Computed values

TaNb2Pd6Al3 [Cmmm] was studied in HISS+SOC, where its calculated energy band gap equals 0.00 eV. Within DFT (PBEsol), Ni1 Ti2 V1 [P4/mmm] is found to have a mean ρ0 × λ over crystal directions of 7.003 10⁻¹⁶ Ω m², a resistivity–mean free path product in the basal plane of 6.059 10⁻¹⁶ Ω m², a ρλ along the c-axis of 10.17 10⁻¹⁶ Ω m² and a VRH Poisson's ratio of 0.366. Within r2SCAN meta-GGA, 9R-BaSiO3 (-1.2% biaxial strain in the (11-20) plane) is found to have an E_strained − E_unstrained of 3.913 meV/atom and a ⟨σ∥⟩ (tension positive) of -4.508 GPa. Sn2PbSiO8 [C2/m] was studied in HSE06 hybrid DFT, where its calculated energy band gap equals 2.02 eV. Within N12, Na1 P1 S2 [C2/c] is found to have a hole effective mass mh* harmonically averaged over directions of 1.384 m0. Within PET-OMat-S (machine-learned potential), Al1 C2 W1 [P3m1] is found to have a VRH shear modulus G of 54.45 GPa, an E_VRH of 148.2 GPa, an elastic constant C11 of 260.7 GPa, an elastic constant C12 of 158.0 GPa, an elastic constant C13 of 134.6 GPa and an elastic constant C33 of 233.2 GPa. Ca1 S2 Sc1 [P6_3/mmc] (on the lattice of CaYS2) was studied in DFT (PBEsol), where its ρ(300 K) equals 40.8 μΩ-cm. ordered Sn0.5Si0.5O2 [C222_1] was studied in WC, where its calculated energy band gap equals 3.12 eV. Na3MnH6 [R-3] (-3.6% biaxial strain in the (11-20) plane) was studied in HSEsol (remark: without LO-TO splitting), where its highest phonon wavenumber at q = 0 (without LO–TO splitting) equals 1850 cm-1. Br6 In2 La1 Na1 [R3] was studied in DFT (PBEsol), where its B0 equals 15 GPa. Within HSE06 hybrid DFT, Al3BiSb2O6 [C2/m] is found to have an atomic volume of 13.0 Å3/atom. Within SevenNet-l3i5 (machine-learned potential), CdBe2Zn2Se5 [R3m] is found to have a minimum optical phonon frequency ω_min at the Γ point (imaginary modes negative) of 31.51 cm-1. SnSi9 [R3m] was studied in PET-MAD-S 1.6 (machine-learned potential), where its minimum optical phonon frequency ω_min at the Γ point (imaginary modes negative) equals 56.42 cm-1, its κl,avg (300 K) equals 50.97 W/(m K), its phonon thermal conductivity κph in the plane normal to c at 300 K equals 67.38 W/(m K), its lattice thermal conductivity κL along c at 300 K equals 18.14 W/(m K) and its lattice thermal conductivity (κxx + κyy + κzz)/3 at 300 K with one isotope per element equals 55.51 W/(m K). F6 Pd1 Sr1 [Fm-3m] (+1% biaxial strain in the (001) plane) was studied in HSEsol, where its calculated direct band gap equals 4.625 eV, its E_strained − E_unstrained equals 1.687 meV/atom and its ⟨σ∥⟩ (tension positive) equals 1.353 GPa. ordered Al0.2Sc0.4Ga0.4N [R-3m] was studied in PET-OMAD-S (machine-learned potential), where its minimum optical phonon frequency ω_min at the Γ point (imaginary modes negative) equals 100.2 cm-1, its κl,avg (300 K) equals 7.706 W/(m K), its phonon thermal conductivity κph in the plane normal to c at 300 K equals 8.842 W/(m K), its lattice thermal conductivity κL along c at 300 K equals 5.435 W/(m K) and its lattice thermal conductivity (κxx + κyy + κzz)/3 at 300 K with one isotope per element equals 7.741 W/(m K). V2CGe [P63/mmc] (+1.12% shear strain between [1-100] and [11-20]) was studied in HSE06 hybrid DFT, where its DOS near EF (about ±0.2 eV) equals 0.411 states/eV per atom.